Calculated properties

Mo3C2 in Pmn21, no. 31, (120) slab by DFT-r2SCAN -> γ_surf 2.69 J/m²
GaTaO4 in Pnc2, no. 30, (111) slab by DFT-r2SCAN -> γ_surf 1.36 J/m²
CuAl2Si2As5 in C2, no. 5, (051) slab by DFT-r2SCAN (remark: may be polar) -> γ_surf 0.84 J/m²
Mg3HgTe4 in P-43m, no. 215, (310) slab by DFT-r2SCAN -> γ_surf 0.43 J/m²